DFT results

Formula  Symmetry  System  Theory  Remark  Result  experiment
SnSi₃ (110) surface  C2/m, No. 12  7.7 Å film, hydrogen-capped  GGA-PBE  -  CBM depth below vacuum 3.14 eV  -
B1 RbBr  -  neutral vacancy on the Rb sublattice (V_{Rb}), 32-atom cell  optB88-vdW  doubtful  net spin magnetisation per cell 0.917 μ_B  -
Sc₂InN₃  P3̄m1, No. 164  -  GGA-PBEsol  -  heat of formation -1.29 eV/atom  -
TiO₂ (010) surface  Pnma, No. 62  3.7 Å film  GGA-PBEsol  -  ionization potential (IP) 7.86 eV  TiO2 (anatase, I41/amd): ionisation energy 7.3 eV (valence band maximum relative to vacuum)
SiSe2  C2/c  -  PBE+D3(BJ)  -  lattice parameter a 11.13 Å; lattice parameter b 5.858 Å; unit-cell parameter c 5.839 Å  -
Hf₅C₂N₃  R3̄m, No. 166  -  PET-MAD-S 1.6 (machine-learned potential)  -  heat of formation -1.66 eV/atom  -
Ga3NPAs  P3m1  Si substituting for P, 1 in 4  GGA-PBE  -  ΔE_sub 1.63 eV  -
SiSn  R3̄m, No. 166  Al at the Sn position (Al_{Sn}), 12.5% Al  GGA-PBEsol  -  density of states within about 0.4 eV of the Fermi energy 0.233 states/eV per atom  -
WSSe  P3̄m1, No. 164  2D sheet, 5 layers  PBE+D3(BJ)  -  average nearest-neighbor distance 2.453 Å; thickness t measured between outermost atomic centres 28.25 Å; mean interlayer spacing ⟨d⟩ 6.246 Å  -
AlB2-type TiB₂  P6/mmm, No. 191  neutral interstitial C (Cᵢ), 24-atom cell, B-rich  rSCAN  doubtful: it includes the strain energy of another functional's geometry  ΔEf 6.25 eV  -
CuPt-ordered In2SbAs  R3m  -  PET-MAD-S 1.6 (machine-learned potential)  -  cell volume per atom 31.6 A^3/atom  -
Al5InN6  P31m  -  RPBE  doubtful: it includes the strain energy of another functional's geometry  mixing energy relative to AlN and InN in the P63mc structure 24.19 meV atom⁻¹  -